- cubic Cr3Co in Pm-3n: PET-OMat-S (machine-learned potential) bulk modulus B_0 223 GPa
- monoclinic Ga4SnSb2Te in Cm: PET-MAD-S 1.6 (machine-learned potential) bulk modulus B_0 41 GPa
- tetragonal AlNb4Mo5 in P4/mmm: PET-OMat-S (machine-learned potential) bulk modulus B_0 200 GPa
- B1 gallium arsenide, fixed GaP cell: HSEsol+SOC bulk modulus B_0 151 GPa [lab value: unstrained GaAs (F-43m): bulk modulus = 75.3 GPa (293 K)]
- D022 trinickel aluminide: EAM (force field) bulk modulus B_0 113 GPa [lab value: Ni3Al (Pm-3m): bulk modulus = 174 GPa]
- monoclinic Sc4GaSeS2 in P2/m: DFT-PBEsol bulk modulus B_0 92 GPa
- monoclinic Zr2Ta2NbRu in C2/m: PET-OMat-S (machine-learned potential) bulk modulus B_0 162 GPa
- orthorhombic BaZn2O3 in Immm: SevenNet-l3i5 (machine-learned potential) bulk modulus B_0 108 GPa